* AgCdAlTe₃ (C222₁): Meep, on r2SCAN with the gap of HSE06 wire-grid polarizer extinction ratio at 248 nm 41.6 dB, 248 nm transmittance as a wire-grid polarizer 41 %
* chalcopyrite LiGaTe2 (I-42d), gap: own, wavelength: 248, period: 100, width: 30, height: 150: Meep, on r2SCAN+rVV10 wire-grid polarizer extinction ratio at 248 nm 44.0 dB, 248 nm transmittance as a wire-grid polarizer 41 %
* Mg2SiTe4 (I-4): Meep, on r2SCAN with the gap of HSE06 wire-grid polarizer extinction ratio at 248 nm 49.4 dB, 248 nm transmittance as a wire-grid polarizer 39 %
* BaHfSe₃ (P6₃/mmc), gap: HSE06, wavelength: 248, period: 100, width: 30, height: 150: Meep, on r2SCAN+U with the gap of HSE06 wire-grid polarizer extinction ratio at 248 nm 33.8 dB, 248 nm transmittance as a wire-grid polarizer 44 %
* Ta₄C₃S₂ (P3̄m1), gap: HSE06, wavelength: 248, period: 100, width: 30, height: 150: an index that was given by hand (remark: with an index that was given by hand) wire-grid polarizer extinction ratio at 248 nm 55.7 dB, 248 nm transmittance as a wire-grid polarizer 41 %, film RI at 248 nm 2.78, film k at 248 nm 1.65
* Cu₂AlTe₂I (I4̄m2): Meep, on r2SCAN with the gap of HSE06 wire-grid polarizer extinction ratio at 248 nm 46.3 dB, 248 nm transmittance as a wire-grid polarizer 39 %
* BiAlS₃ (Pnma): Meep, on r2SCAN with the gap of HSE06 wire-grid polarizer extinction ratio at 248 nm 37.9 dB, 248 nm transmittance as a wire-grid polarizer 43 %
* Co₃RuB₅ (P1̄), gap: HSE06, wavelength: 248, period: 100, width: 30, height: 150: Meep, on r2SCAN wire-grid polarizer extinction ratio at 248 nm 39.4 dB, 248 nm transmittance as a wire-grid polarizer 43 %
* Re3Ru2OsB9 (P63mc): Meep, on r2SCAN wire-grid polarizer extinction ratio at 248 nm 39.4 dB, 248 nm transmittance as a wire-grid polarizer 41 %
* ScHfTa₂Nb₂O₃N₇ (Cm): Meep, on r2SCAN with the gap of HSE06 wire-grid polarizer extinction ratio at 248 nm 46.0 dB, 248 nm transmittance as a wire-grid polarizer 39 %
* NaCd₂AlTe₄ (I4̄2m), gap: HSE06, wavelength: 248, period: 100, width: 30, height: 150: Meep, on r2SCAN with the gap of HSE06 wire-grid polarizer extinction ratio at 248 nm 48.1 dB, 248 nm transmittance as a wire-grid polarizer 41 %
* lanthanum nickel carbide (Amm2): Meep, on r2SCAN wire-grid polarizer extinction ratio at 248 nm 24.6 dB, 248 nm transmittance as a wire-grid polarizer 46 %